DFT results

Compound; System; Functional; Remark; Preferred charge state with EF at the top of the valence band of orthorhombic Hf0.5Zr0.5O2 [e]; Lowest-formation-energy charge state at the CBM of orthorhombic Hf0.5Zr0.5O2 [e]
an O vacancy near the interface of orthorhombic Hf0.5Zr0.5O2(100) on amorphous SiO2; 4.5 Å into the orthorhombic Hf0.5Zr0.5O2 from interface 1, at a site bonded to 2 Hf + 1 Zr; HISS; "one site in one model; shallow levels aren't counted"; 2; 0.00